DFT results

| compound | symmetry | case | theory | remark | result |
|---|---|---|---|---|---|
| Pb4SSeTe2 | C2/m | - | HSE06 | - | theoretical electronic band gap 0.8 eV |
| CuGaO2 | P-6m2, no. 187 | - | MACE-MPA-0 (machine-learned potential) | - | formation energy -1.0 eV per atom |
| ordered InSe0.75S0.25 | P3m1, no. 156 | - | PET-OMAD-S+D3(BJ) (machine-learned potential) | - | formation energy -0.5 eV per atom |
| NaPd2 | P63/mmc, no. 194 | - | PBE | - | formation energy -0.1 eV per atom |
| KFe2Sb2 | I4/mmm | on the lattice of KFe2As2 | PBE | - | spin polarisation near the Fermi level -21.50 %; largest on-site spin moment 1.770 Bohr magnetons |
| Al4Ba | I4/mmm, no. 139 | - | PBEsol | without LO-TO splitting | highest optical phonon frequency at Γ 343 cm-1 |
| O4SiTi | Pnc2, no. 30 | - | rigid-ion Morse (force field) | doubtful: it relaxed to a cell whose proportions differ from the given one's by over 8% | lowest zone-center optical phonon frequency (negative if imaginary) 166.5 cm-1 |
| InBNSb | P3m1 | +2.4% biaxial strain in the (0001) plane, other dimensions held | PBEsol | - | near-Fermi-level density of states (DOS, window half-width ≈ 0.2 eV) 0.143 states/eV per atom; strain energy 13.56 meV atom⁻¹; average in-plane normal stress (+ tensile, − compressive) 5.074 GPa |
| Al3N4Ti | P-43m, no. 215 | - | LDA | - | near-Fermi-level density of states (DOS, window half-width ≈ 0.2 eV) 0.487 states/eV per atom; largest on-site spin moment 0.000 Bohr magnetons |
| L12 AuCu3 | Pm-3m, no. 221 | - | PBEsol | without LO-TO splitting | highest optical phonon frequency at Γ 242 cm-1 |
| BCCrDy2 | Pnma, no. 62 | - | PBE | - | average volume per atom 17 Å^3/atom |
| GaO6ScY2 | R3, no. 146 | - | PBEsol | - | formation energy -3.1 eV per atom |
| ordered Mg0.625Zn0.375O | R3m, no. 160 | biaxially strained by -0.75% in the (0001) plane | PBEsol | - | average volume per atom 9 Å^3/atom |
| Al3B5N8 | Imm2, no. 44 | - | PBE+D3(BJ) | - | effective mass of electrons 0.58 m0 |
| CaO6SrTi2 | P4/mmm, no. 123 | - | PBE | - | theoretical lowest direct bandgap 2.185 eV |
| Co3Fe2MnNi2 | Pmmm, no. 47 | - | r2SCAN | - | near-Fermi-level density of states (DOS, window half-width ≈ 0.2 eV) 0.568 states/eV per atom; spin polarisation near the Fermi level -50.12 %; largest on-site spin moment 3.458 Bohr magnetons |